Crystal	Symmetry	Case	Method	Remark	Result
ScAsS$_4$	I$\bar{4}$	-	PET-OMat-S (machine-learned potential)	-	atomic volume 27.7 Å³ per atom
ordered CdSe$_{0.125}$Te$_{0.875}$	R3m	Cl dopant on a Te site (site 5 of 7), dopant: Cl, 14.3%	r2SCAN meta-GGA	doubtful	cell spin magnetic moment 0.111 Bohr magnetons; maximum local spin moment 0.035 Bohr magnetons
GaSe	-	sheet	HSE06 hybrid DFT	-	electron affinity χ 3.28 eV
Mg$_4$Sc$_5$Ni	P4/mmm	(101) face, thickness t = 12.6 Å	r2SCAN meta-GGA	doubtful	magnetic moment 0.22 Bohr magnetons per atom
Ti$_3$Nb$_3$Ir$_2$	Pmm2	-	BEEF-vdW	-	DOS within ~0.4 eV of E$_F$ 0.916 states/eV per atom
Fe$_4$Pt$_2$Pd$_3$	C2/m	(100) face, thickness t = 12.0 Å	HSE06 hybrid DFT	-	magnetic moment 1.69 Bohr magnetons per atom
TiPt$_2$Se$_3$Te$_3$	P3m1	P dopant on a Te site (site 1 of 3), 1/12 substitution	rVV10	-	energy of substitution 0.47 eV
Mg$_2$ZrRh	F$\bar{4}$3m	neutral Rh vacancy, cell size N$_{atoms}$ = 32	SCAN	-	DOS within ~0.4 eV of E$_F$ 0.748 states/eV per atom